According to DFT-r2SCAN, Mg11Ni4Sn9 intermetallic [#65] has a Ni 3d orbital occupancy per atom of 9.1, an occupied Ni 3d band center relative to the Fermi level of -1.83 eV, a Sn 5s orbital occupancy per atom of 1.7, an occupied Sn 5s band center relative to the Fermi level of -7.47 eV, a Sn 5p orbital occupancy per atom of 3.4 and an occupied Sn 5p band center relative to the Fermi level of -3.04 eV.
At the DFT-r2SCAN level, La4Pt3 intermetallic [#167] shows a La 5d orbital occupancy per atom of 2.1, an occupied La 5d band center relative to the Fermi level of -2.48 eV, a La 4f orbital occupancy per atom of 0.2, an occupied La 4f band center relative to the Fermi level of -2.59 eV, a Pt 5d orbital occupancy per atom of 8.9 and an occupied Pt 5d band center relative to the Fermi level of -3.59 eV.
At the r²SCAN+rVV10 level, BaSnF4 (barium tin fluoride) [#129] shows a Ba 5p orbital occupancy per atom of 5.9, a centroid of the occupied Ba 5p PDOS (E_VBM = 0) of -10.38 eV, a Sn 5s orbital occupancy per atom of 1.6, a centroid of the occupied Sn 5s PDOS (E_VBM = 0) of -3.15 eV, a Sn 5p orbital occupancy per atom of 1.0 and a centroid of the occupied Sn 5p PDOS (E_VBM = 0) of -3.24 eV.
According to DFT-r2SCAN, Sr2HgO2Br2 [C2/m] has a Hg 5d orbital occupancy per atom of 9.7, a centroid of the occupied Hg 5d PDOS (E_VBM = 0) of -5.30 eV, an O 2p orbital occupancy per atom of 5.3, a centroid of the occupied O 2p PDOS (E_VBM = 0) of -1.14 eV, a Br 4p orbital occupancy per atom of 5.7 and a centroid of the occupied Br 4p PDOS (E_VBM = 0) of -1.37 eV.
At the DFT-r2SCAN level, Y2Zr3Sn4 intermetallic [#14] shows an Y 4d orbital occupancy per atom of 2.1, an occupied Y 4d band center relative to the Fermi level of -1.89 eV, a Zr 4d orbital occupancy per atom of 3.1, an occupied Zr 4d band center relative to the Fermi level of -1.60 eV, a Sn 5s orbital occupancy per atom of 1.3 and an occupied Sn 5s band center relative to the Fermi level of -7.69 eV.
At the DFT-r2SCAN level, PuWB4 (plutonium tungsten boride) [#55] shows a Pu 6d orbital occupancy per atom of 2.4, an occupied Pu 6d band center relative to the Fermi level of -4.46 eV, a Pu 5f orbital occupancy per atom of 5.2, an occupied Pu 5f band center relative to the Fermi level of -1.22 eV, a W 5d orbital occupancy per atom of 4.6 and an occupied W 5d band center relative to the Fermi level of -3.46 eV.
According to r²SCAN+rVV10, La6RhSe3S2 [#12] has a Se 4p orbital occupancy per atom of 4.5, an occupied Se 4p band center relative to the Fermi level of -4.20 eV, a S 3p orbital occupancy per atom of 4.5 and an occupied S 3p band center relative to the Fermi level of -4.61 eV.
At the DFT-r2SCAN level, Mo2MnSnN [P4/mmm] shows a Mo 4d orbital occupancy per atom of 5.2, an occupied Mo 4d band center relative to the Fermi level of -2.77 eV, a Mn 3d orbital occupancy per atom of 5.6, an occupied Mn 3d band center relative to the Fermi level of -3.03 eV, a Sn 5s orbital occupancy per atom of 1.3 and an occupied Sn 5s band center relative to the Fermi level of -9.02 eV.
According to r²SCAN+rVV10, C3H7ClOSn [#14] has a Sn 5s orbital occupancy per atom of 1.7, a centroid of the occupied Sn 5s PDOS (E_VBM = 0) of -4.04 eV, a Sn 5p orbital occupancy per atom of 1.2, a centroid of the occupied Sn 5p PDOS (E_VBM = 0) of -2.56 eV, a H 1s orbital occupancy per atom of 0.7 and a centroid of the occupied H 1s PDOS (E_VBM = 0) of -4.76 eV.
At the DFT-r2SCAN level, LaYCuSi3 [Fmmm] shows a Cu 3d orbital occupancy per atom of 9.7, an occupied Cu 3d band center relative to the Fermi level of -3.95 eV, a Si 3p orbital occupancy per atom of 3.0 and an occupied Si 3p band center relative to the Fermi level of -3.43 eV.
According to DFT-r2SCAN, ZrRh5Si [P4/mmm] has a Zr 4d orbital occupancy per atom of 2.9, an occupied Zr 4d band center relative to the Fermi level of -2.61 eV, a Rh 4d orbital occupancy per atom of 8.3, an occupied Rh 4d band center relative to the Fermi level of -2.52 eV, a Si 3p orbital occupancy per atom of 2.7 and an occupied Si 3p band center relative to the Fermi level of -4.00 eV.
According to DFT-r2SCAN, SrGe2F11 [#46] has a Ge 4s orbital occupancy per atom of 0.5, a centroid of the occupied Ge 4s PDOS (E_VBM = 0) of -6.56 eV, a Ge 4p orbital occupancy per atom of 0.7, a centroid of the occupied Ge 4p PDOS (E_VBM = 0) of -3.69 eV, a F 2p orbital occupancy per atom of 5.5 and a centroid of the occupied F 2p PDOS (E_VBM = 0) of -1.83 eV.
According to DFT-r2SCAN, SrMg2PtSn intermetallic [#107] has a Pt 5d orbital occupancy per atom of 9.5, an occupied Pt 5d band center relative to the Fermi level of -2.94 eV, a Sn 5s orbital occupancy per atom of 1.7, an occupied Sn 5s band center relative to the Fermi level of -7.23 eV, a Sn 5p orbital occupancy per atom of 4.0 and an occupied Sn 5p band center relative to the Fermi level of -1.91 eV.
At the DFT-r2SCAN level, ScRh4Ge6 (scandium rhodium germanide) [#121] shows a Ge 4p orbital occupancy per atom of 2.6 and an occupied Ge 4p band center relative to the Fermi level of -4.01 eV.
According to DFT-r2SCAN, Hf2FePt intermetallic [#123] has a Hf 5d orbital occupancy per atom of 3.0, an occupied Hf 5d band center relative to the Fermi level of -2.80 eV, a Fe 3d orbital occupancy per atom of 6.9, an occupied Fe 3d band center relative to the Fermi level of -1.83 eV, a Pt 5d orbital occupancy per atom of 8.9 and an occupied Pt 5d band center relative to the Fermi level of -4.35 eV.
According to DFT-r2SCAN, TaMnRuIr [F-43m] has an Ir 5d orbital occupancy per atom of 8.0 and an occupied Ir 5d band center relative to the Fermi level of -3.79 eV.
According to DFT-r2SCAN, NbRuRhPd intermetallic [#47] has a Pd 4d orbital occupancy per atom of 9.1 and an occupied Pd 4d band center relative to the Fermi level of -3.97 eV.
At the DFT-r2SCAN level, AgAu2Sn3 intermetallic [#62] shows an Ag 4d orbital occupancy per atom of 9.8, an occupied Ag 4d band center relative to the Fermi level of -5.26 eV, an Au 5d orbital occupancy per atom of 9.6, an occupied Au 5d band center relative to the Fermi level of -5.04 eV, a Sn 5s orbital occupancy per atom of 1.7 and an occupied Sn 5s band center relative to the Fermi level of -6.98 eV.
According to DFT-r2SCAN, LiMg4PdAu2 intermetallic [#166] has a Pd 4d orbital occupancy per atom of 9.7, an occupied Pd 4d band center relative to the Fermi level of -3.08 eV, an Au 5d orbital occupancy per atom of 9.8 and an occupied Au 5d band center relative to the Fermi level of -5.20 eV.
At the r²SCAN+rVV10 level, SnSiP [#63] shows a Sn 5s orbital occupancy per atom of 1.7, an occupied Sn 5s band center relative to the Fermi level of -6.76 eV, a Sn 5p orbital occupancy per atom of 2.2, an occupied Sn 5p band center relative to the Fermi level of -3.73 eV, a Si 3p orbital occupancy per atom of 2.6 and an occupied Si 3p band center relative to the Fermi level of -5.48 eV.
According to DFT-r2SCAN, BiMnPa2O8 (bismuth manganese protactinium oxide) [#82] has a Pa 6d orbital occupancy per atom of 1.5, a centroid of the occupied Pa 6d PDOS (E_VBM = 0) of -4.51 eV, a Pa 5f orbital occupancy per atom of 1.4, a centroid of the occupied Pa 5f PDOS (E_VBM = 0) of -3.00 eV, an O 2p orbital occupancy per atom of 4.7 and a centroid of the occupied O 2p PDOS (E_VBM = 0) of -3.33 eV.
At the DFT-r2SCAN level, Mg3Au intermetallic [#194] shows an Au 5d orbital occupancy per atom of 9.8 and an occupied Au 5d band center relative to the Fermi level of -5.21 eV.
At the DFT-r2SCAN level, Y2Ni3IrAs4 (yttrium nickel iridium arsenide) [#115] shows an Y 4d orbital occupancy per atom of 2.2, an occupied Y 4d band center relative to the Fermi level of -3.33 eV, a Ni 3d orbital occupancy per atom of 8.9, an occupied Ni 3d band center relative to the Fermi level of -2.50 eV, an Ir 5d orbital occupancy per atom of 8.0 and an occupied Ir 5d band center relative to the Fermi level of -3.32 eV.
According to r²SCAN+U, Ba2Cu2CmNbO8 [#123] has a Ba 5p orbital occupancy per atom of 5.9, a centroid of the occupied Ba 5p PDOS (E_VBM = 0) of -11.74 eV, a Cu 3d orbital occupancy per atom of 9.2, a centroid of the occupied Cu 3d PDOS (E_VBM = 0) of -4.19 eV, a Cm 6d PDOS per atom integrated over occupied states of 1.2 and a mean energy of filled Cm 6d states referenced to the top of the valence band of -3.67 eV.